Computed values

Formula, Symmetry, Functional, Average Br nearest-neighbor distance [Å]
Na2PtI4Br2, P-1, r2SCAN+D3(BJ), 2.506
Hg2I4BrCl, P1, HSE06+D3, 2.446